Simulation summary

When a 2D form of S8 Sn3 Zr1 (-1.2% in-plane biaxial strain) is calculated with PBEsol, the ionization energy is 6.5 eV.
We ran PBE+U on Gd2Ru3Rh2B4 in Pbam and found that its largest spin moment on one atom is 6.890 μB.